Simulation summary

At the rigid-ion Morse (force field) level, Mg2GeO4 [P-3m1] shows a shear modulus (VRH average) of 47.98 GPa, an E_Hill of 125.4 GPa, an elastic stiffness c11 of 146.3 GPa, an elastic stiffness c12 of 79.89 GPa, an elastic stiffness c13 of 62.09 GPa and an elastic stiffness c33 of 308.1 GPa. When Mg2GeO4 (spinel, Fd-3m) is measured, the shear modulus is 110 GPa (single crystal, 298 K).
At the LDA level, WCoNi2Si5 [Imm2] (remark: doubtful: it includes the strain energy of another functional's geometry) shows a formation energy per atom of -0.36 eV/atom.
At the r²SCAN+D3(BJ) level, C6H17SbN2O5 [P-1] shows a cell volume per atom of 8.5 A^3/atom.
According to GGA-PBEsol, In3P2As [I-4m2] has an energy measured from that of the P-4m2 ordering with an unlike-pair fraction of 44% of 0.001 meV/atom.
At the r²SCAN level, CdZn3Se4 [P-4m2] shows a cell volume per atom of 24.0 A^3/atom.
According to r²SCAN+rVV10, Co4NiVS8 [R3m] has a magnetic moment of 0.21 μ_B/atom.
According to WC, perovskite potassium nickel trifluoride [Pm-3m] (under biaxial strain of +0.75% in the (001) plane) has a highest spin magnetic moment among all atomic sites of 1.552 μB. Experimentally, unstrained KNiF3 (perovskite, Pm-3m) has an ordered moment of 2.2 μB (for Ni).
According to HSE, ZnGaSiN3 [Cc] has a calculated minimum direct energy gap of 4.498 eV and an optical transition energy (median) of 10.12 eV.
According to r²SCAN, LaHg2Tl [Fm-3m] (remark: doubtful) has a D(E) averaged from about 0.2 eV below to about 0.2 eV above E_F of 0.366 states/eV per atom.
According to GGA-PBEsol, Fe6Mn5Ni [Immm] (remark: doubtful) has a cell volume per atom of 10.4 A^3/atom.
According to r²SCAN, In6Ga2N [Fm-3m] (remark: doubtful) has a D(E) averaged from about 0.2 eV below to about 0.2 eV above E_F of 0.286 states/eV per atom.
According to r²SCAN, MnGeSe4 [C2/m] (remark: doubtful: it includes the strain energy of another functional's geometry) has a formation energy per atom of -0.42 eV/atom.
At the MACE-MPA-0 (machine-learned potential) level, Pb2BiI [R-3m] shows a wavenumber of the lowest-lying optical phonon at the Brillouin zone centre (negative if imaginary) of 37.39 1/cm.
According to GGA-PBEsol, SbCr2AlO6 [R3] has an elastic stiffness c33 of 231.8 GPa, an elastic stiffness c44 of 91.46 GPa, a highest spin magnetic moment among all atomic sites of 2.541 μB, a Poisson's ratio from the Hill-averaged bulk and shear moduli of 0.322, an isotropic aggregate V_P of 7.307 km/s and a polycrystalline transverse sound velocity of 3.741 km/s.
At the r²SCAN level, AgCu6 [R-3m] shows a mass density of 9.366 g/cm3, an average nearest-neighbor distance ⟨d_NN⟩ of 2.452 angstrom, a unit-cell edge length a of 4.111 angstrom, a unit-cell edge length c of 17.78 angstrom and an average nearest-neighbor distance at the 8-coordinate Ag site of 2.559 angstrom.
At the HSE06+D3(BJ) level, TaPt2S2Se4 [P3m1] (remark: doubtful: it includes the strain energy of another functional's geometry) shows a formation energy per atom of -0.61 eV/atom.
According to SG4, Cd2Sn2AsSb3 [C2] (under biaxial strain of -0.75% in the (100) plane) has a cell volume per atom of 32.3 A^3/atom.
At the vdW-DF level, HfAuAg [I4mm] shows a D(E) averaged from about 0.2 eV below to about 0.2 eV above E_F of 0.608 states/eV per atom and a mean carrier speed at the Fermi energy of 2.555 10⁵ m/s.
According to r²SCAN-L, carbon dioxide [Pnma] (pressurized to 1 GPa) has a calculated E_g of 6.93 eV.
At the GGA-PBEsol level, Mn4GaGe3 [R3] shows a magnetic moment of 0.81 μ_B/atom.
According to N12, Cu2ScAlSe4 [I-42m] has a CBM effective mass of 1.05 m_0.
At the GGA-PBEsol level, BaMg2Si2O7 [C2/c] (-1% [100] uniaxial strain) shows a wavenumber of the lowest-lying optical phonon at the Brillouin zone centre (negative if imaginary) of 58.95 1/cm, a mean high-frequency relative permittivity of 2.951 and a direction-averaged n(0) of 1.718.
According to r²SCAN, Cs2CdClI3 [Immm] has a cell volume per atom of 44.2 A^3/atom.
According to PET-OMat-S (machine-learned potential), InPd6Te [P4/mmm] has a cell volume per atom of 16.7 A^3/atom.